Computed values

At the vdW-DF3-opt1 level, the (11-20) face of Al4 Cu1 Ti2 (R3m) (film 7.0 angstroms in thickness) shows a calculated band gap of 0.00 eV.

At the DFT-HSE06 level, sulfur on the bromine site (SBr) in Br6 Cd1 Cs1 Sc1 (P312) (1 out of 18) shows a lattice constant a of 7.082 Å, a lattice constant c of 8.204 Å, a mean distance from the doped site to its 2 nearest neighbours of 2.579 Å and a change in volume per atom of -0.437 %.

At the WC level, the (110) face of Ge1 Se4 Sn3 (P2/c) (film 10.5 angstroms in thickness) shows an ionization energy of 4.14 eV.

According to HSE06+D3(BJ), vanadium on the tungsten site (next to 5 S and 1 Te) in S4 Te2 W3 (Cm) (1 out of 9) (remark: doubtful: it includes the strain energy of another functional's geometry) has a substitution energy of -0.23 eV.